DFT results

1. tetragonal Na<sub>2</sub>AmCl<sub>6</sub> in P4<sub>2</sub>/mnm, tetragonal: r²SCAN+rVV10 in-plane (ab) electron effective mass 50 m_e, electron m* (∥ c) 30 m_e
2. monoclinic Gd(C<sub>2</sub>O<sub>4</sub>)Cl·3H<sub>2</sub>O in P2<sub>1</sub>/c, monoclinic: r²SCAN+rVV10 electron m* (∥ c) 2.8 m_e, electron m* (∥ b) 31 m_e
3. monoclinic TlGaGeF<sub>6</sub> in C2, monoclinic: r2SCAN meta-GGA effective mass of electrons at an angle of 12° to the crystallographic c axis 1.8 m_e, effective mass of conduction electrons along a direction inclined 12° to the reciprocal lattice vector a* 2.6 m_e, electron m* (∥ b) 3.4 m_e
4. InCrF3 in P-1: r²SCAN+U+rVV10 effective mass m<sub>n</sub>* for electrons 27° away from [11−1] 0.70 m_e, effective mass m<sub>n</sub>* for electrons 7° away from [1−1−1] 1.5 m_e, effective mass m<sub>n</sub>* for electrons 23° away from [1−11] 4.3 m_e